Simulation summary

Within DFT (r2SCAN), the GeTe<sub>2</sub>(1 1 0) surface (Fdd2) is found to have a surface energy γ of 0.20 J m⁻².
Within Boltzmann equation in r²SCAN, MoSI (F-43m) (temperature: 300) is found to have a directionally averaged lattice thermal conductivity κ<sub>L</sub> at 300 K from the r2SCAN phonon BTE of 4.19 W m-1 K-1, a minimum principal component of κ<sub>ph</sub>(300 K) from the BTE at the r²SCAN level of 4.19 W m-1 K-1, a r2SCAN Boltzmann-transport lattice thermal conductivity anisotropy (highest/lowest direction) at 300 K of 1.00, an average phonon linewidth-to-frequency ratio at 300 K from the Boltzmann transport equation with r2SCAN of 0.73 % and a proportion of κ<sub>L</sub> due to wave-like phonon tunnelling at 300 K (Boltzmann equation, r2SCAN) of 2.18 %.
Within DFT (r2SCAN), Cs<sub>2</sub>SrSiSe<sub>4</sub> (P2<sub>1</sub>/c) is found to have a rigidity modulus of 10 GPa and a Young's modulus of 26 GPa.
Within DFT (r2SCAN), intermetallic TiNb<sub>3</sub> (R-3m) is found to have a volume of 17.8 A^3/atom.